DFT results

Nb3N2 [R-3c, rhombohedral]; GGA-PBEsol; B_0: 294 GPa
Pb5Si3 [Cm, monoclinic]; PET-OMAD-S (machine-learned potential); B_0: 38 GPa
Hf2MoRu [P4/mmm, tetragonal]; SevenNet-l3i5 (machine-learned potential); B_0: 170 GPa
CuPt3Cd8 [Pm-3m, cubic]; GGA-PBEsol; B_0: 88 GPa
InGaS2 [R3m, rhombohedral]; SevenNet-l3i5+D3(BJ) (machine-learned potential); B_0: 34 GPa
MgGa3 [P4/mmm, tetragonal]; GGA-PBEsol; B_0: 58 GPa
Li2ReBr6 [R-3, rhombohedral]; rVV10 (remark: not the ground state); B_0: 20 GPa
Mg2PdAg [Fm-3m, cubic]; r²SCAN; B_0: 87 GPa
Hg5ZnSe2Te4 [P3m1, trigonal]; PET-OMAD-S (machine-learned potential); B_0: 44 GPa
Cu2CdSnSe2S2 [Fmm2, orthorhombic]; BLYP; B_0: 47 GPa
La2Zn2AsP [C2/m, monoclinic]; GGA-PBEsol; B_0: 85 GPa
HfZrGe2O8 [I-4m2, tetragonal]; MACE-MPA-0 (machine-learned potential); B_0: 194 GPa
NaIrS2 [P-3m1]; PET-MAD-S 1.6 (machine-learned potential); B_0: 76 GPa
BaSn2Ge2 [I4/mmm, tetragonal]; GGA-PBEsol; B_0: 46 GPa
ScInS2 [P6_3/mmc, hexagonal]; GGA-PBEsol; B_0: 54 GPa
Mo4InC2As [P-6m2, hexagonal]; PET-OMAD-S (machine-learned potential); B_0: 183 GPa